{"compound": "dipolar dissociation (DD) channel e⁻ + Pd(PF₃)₃ → [PF₃]⁻ + [Pd(PF₃)₂]⁺ + e⁻ (gas phase)", "method": "r2SCAN-D4//ωB97X-D3(BJ)", "remark": "not checked against measurements", "thermochemical onset at 0 K [eV]": 9.82}
{"compound": "gas-phase dissociative ionization e⁻ + Al(OEt)2 → Al(OEt)⁺ + OEt + 2 e⁻", "method": "r2SCAN-D4//ωB97X-D3(BJ)", "remark": "not checked against measurements; a structure keeps a stray imaginary mode", "thermochemical onset at 0 K [eV]": 11.16}
{"compound": "the gas-phase ion-pair formation e⁻ + IrCp(CO)(PH3) → Ir(CO)(PH3)⁺ + Cp⁻ + e⁻", "method": "B2GP-PLYP-D3(BJ)//ωB97X-D3(BJ)", "remark": "not checked against measurements", "thermochemical onset at 0 K [eV]": 9.95}
{"compound": "gas-phase electron-impact dissociative ionization e + GeHBr₃ → GeHBr₂⁺ + Br + 2e", "method": "r2SCAN-D4//ωB97X-D3(BJ)", "remark": "not checked against measurements", "thermochemical onset at 0 K [eV]": 11.26}